Simulation summary

DFT (PBEsol) gives Sr4SnTe5 (I4/mmm) (-1.5% uniaxial strain along [001]) a total energy per atom referenced to zero strain of 2.353 meV/atom and a uniaxial stress (tension positive) of -1.474 GPa.

PET-MAD-S 1.6 (machine-learned potential) predicts that Zr3Ti3Ge2As (P-62m) (+1% biaxial strain in the (0001) plane) has a total energy per atom referenced to zero strain of 2.053 meV/atom and a mean in-plane normal stress in the tension-positive convention of 1.769 GPa.

MACE-MPA-0 (machine-learned potential) predicts that MgLa2SiO6 (I4/m) (+2.4% biaxial strain in the (001) plane) has a total energy per atom referenced to zero strain of 12.34 meV/atom and a mean in-plane normal stress in the tension-positive convention of 6.952 GPa.

MACE-MPA-0 (machine-learned potential) predicts that ScInAl2N4 (P2/m) ((001) plane strained biaxially by -1%) has a total energy per atom referenced to zero strain of 3.282 meV/atom and a mean in-plane normal stress in the tension-positive convention of -5.163 GPa.

PET-OMat-S (machine-learned potential) gives Li2TaNbO6 (Amm2) ((001) plane strained biaxially by -0.5%) a total energy per atom referenced to zero strain of 0.320 meV/atom and a mean in-plane normal stress in the tension-positive convention of -0.762 GPa.

LDA+U gives TiO2 (Pna2_1) (+2% uniaxial deformation along [010], cell otherwise fixed) a total energy per atom referenced to zero strain of 3.314 meV/atom and a uniaxial stress (tension positive) of 2.167 GPa.

PET-OMat-S (machine-learned potential) predicts that Ba2BiTaO6 (C2/m) ((100) plane strained biaxially by +3%) has a total energy per atom referenced to zero strain of 21.67 meV/atom and a mean in-plane normal stress in the tension-positive convention of 6.700 GPa.

PET-MAD-S 1.6+D3(BJ) (machine-learned potential) predicts that ZrSn2S3Se3 (P3m1) (+1.5% uniaxial strain along [11-20]) has a total energy per atom referenced to zero strain of 1.581 meV/atom and a uniaxial stress (tension positive) of 1.477 GPa.

PBEsol+U gives Cu2ZnSnSe4 (I-42m) (-1.6% uniaxial strain along [110]) a total energy per atom referenced to zero strain of 1.348 meV/atom and a uniaxial stress (tension positive) of -1.192 GPa.

DFT (PBEsol) predicts that GeSiC2 (P-4m2) (+2% biaxial strain in the (001) plane) has a total energy per atom referenced to zero strain of 10.23 meV/atom and a mean in-plane normal stress in the tension-positive convention of 7.380 GPa.

DFT (PBEsol) gives TaRu3Ge2 (P4/mmm) (uniaxial [001] strain of -1.6%) (remark: doubtful) a total energy per atom referenced to zero strain of 2.514 meV/atom.

DFT-LDA gives C (R-3m) (+3.6% shear strain between [1-100] and [0001]) a total energy per atom referenced to zero strain of -0.365 meV/atom and a shear stress of -0.186 GPa.

rVV10 predicts that Mg2H2O3 (P-3m1) (-3% uniaxial deformation along [11-20], cell otherwise fixed) has a total energy per atom referenced to zero strain of 5.707 meV/atom and a uniaxial stress (tension positive) of -6.751 GPa.

DFT (PBEsol) gives BeCd3S4 (P-43m) ((001) plane strained biaxially by +1%) a total energy per atom referenced to zero strain of 0.836 meV/atom and a mean in-plane normal stress in the tension-positive convention of 0.684 GPa.

r2SCAN meta-GGA predicts that Be2Zn3S4Se (I-4m2) (+3.6% shear strain between [100] and [001]) has a total energy per atom referenced to zero strain of 4.181 meV/atom and a shear stress of 2.065 GPa.

PET-OMAD-S+D3(BJ) (machine-learned potential) gives cubic RbMgCl3 ((110) plane strained biaxially by -1%) a total energy per atom referenced to zero strain of 1.140 meV/atom and a mean in-plane normal stress in the tension-positive convention of -0.791 GPa.